Simulation summary

r2SCAN+rVV10 run on BiMnSbTe4, 2D sheet finished: net magnetic moment = 0.71 μB per atom